First-principles data

According to DFT-PBEsol, AuCu3-type Ga3Sc has a DOS near E_F (about ±0.2 eV) of 0.432 states/eV per atom, a shear modulus (VRH average) of 44.22 GPa, a VRH Young's modulus of 112.8 GPa, a C11 of 147.6 GPa, a C12 of 51.47 GPa and a C44 of 41.83 GPa.
According to PET-OMat-S (machine-learned potential), Cd2CaS3 (Cmmm) has an E_f of -0.78 eV/atom.